First-principles data

[LDA] GeSc2Se2Te2 (space group I-4m2), -1.6% biaxial strain in the (001) plane: energy relative to the unstrained structure = 7.237 meV/atom, half-trace of the in-plane stress tensor (compression negative) = -3.008 GPa
[r²SCAN] Ag2CO3 (space group P21/m), -1.6% uniaxial strain along [010]: energy relative to the unstrained structure = 1.036 meV/atom, tension-positive uniaxial stress = -1.525 GPa
[SevenNet-0 (machine-learned potential)] monoclinic Pd3Ni5 (space group Pm, No. 6), -1.2% biaxial strain in the (001) plane: energy relative to the unstrained structure = 1.792 meV/atom, half-trace of the in-plane stress tensor (compression negative) = -2.097 GPa
[PET-OMat-S+D3(BJ) (machine-learned potential)] Cd3HgTe4 (space group P-43m), +1% biaxial strain in the (001) plane: energy relative to the unstrained structure = 0.611 meV/atom, half-trace of the in-plane stress tensor (compression negative) = 0.296 GPa